HSE06 on r²SCAN+rVV10 geometries run on lanthanum replacing hafnium paired with a vacancy of oxygen at the 180-degree domain wall on (010) in polar orthorhombic (Pca21) HfO2, sign change of the tetragonal order parameter at a locally Pbca wall, polar sheets in register, charge +1 defect at (x, y, z) = (0, 0, 0) and (0.25, -0.25, 0.25) of the nonpolar parent cell, 3-fold O site, one such defect every 53 Å² of wall, O crosses the metal plane during wall migration (remark: not checked against measurements) finished: Eb of the pristine domain wall (same wall area) = 0.930 eV
PBE0-D3(BJ)//ωB97X-D3(BJ) run on vapor-phase Rh(NH2) splitting into one rhodium atom and NH2 (remark: not checked against measurements; a ground state's spin is unsure; an atom's spin-orbit lowering may be too small) finished: bond strength (BDE, 0 K) = 2.50 eV
HSE06 run on alpha-quartz SiO2 in P3221, P on Si's site next to a vacancy of O, net spin 1 μB at charge 0 and 0 μB at charge -1, in a metastable form at charge -1 (remark: such values missed their lab check) finished: photoluminescence linewidth at 0 K for recombination of a valence-band hole with the defect in charge state -1 = 0.64 eV
r²SCAN+rVV10 run on pseudomorphic Rh on Au(100), 3 monolayers finished: work function (WF) = 4.92 eV, shortest distance between the first layer and substrate Au atoms = 2.81 Å, mean Bader charge per first-layer atom = 0.06 e, top-layer spin magnetic moment per atom (Hirshfeld, absolute value) = 0.60 μB, d-band centre of the outermost atomic layer, referenced to the Fermi energy = -1.53 eV